Computed values

When Ge-for-Si substitution at one site 0.3 Å below the Si-terminated C49-TiSi2(021) surface (a shortest, c intermediate, b longest axis) is calculated with RPBE on rescaled rev-vdW-DF2 geometries (remark: the same calculation in rev-vdW-DF2 missed its lab check on pure metals; the real surface would probably be partly covered by its own adatoms), the E_f(Ge_Si) with respect to solid Ge and Si is -0.31 eV and the ΔE_seg (this site minus the equivalent site at 5.1 Å depth) is -0.66 eV.
When amorphous Ti42Si8N50 with one Ti atom replaced by Sb (site average) is calculated with r2SCAN (remark: not checked against measurements; a learned potential made the glass), the substitutional formation energy referenced to bulk Sb and bulk Ti is 4.58 eV.
When a single H-for-Si substitution 5.1 Å under the mixed Si–Ti termination of Ti5Si3(0001) (H at the side of the vacancy, vacancy formation included) is calculated with rev-vdW-DF2 (remark: this method missed its lab check on pure metals), the replacement energy of Si by H, with ½ H2(g) as the H source and solid Si as the Si reservoir is 2.96 eV.
We ran rev-vdW-DF2 on Rh substituted for one Ta atom 0.9 Å beneath the N-terminated (10-11) surface of ε-TaN (remark: this method missed its lab check on pure metals; a host atom moved far off its site) and found that its E_f(Rh_Ta) with respect to solid Rh and Ta is 2.00 eV and its ΔE_seg (this site minus the equivalent site at 3.3 Å depth) is -1.12 eV.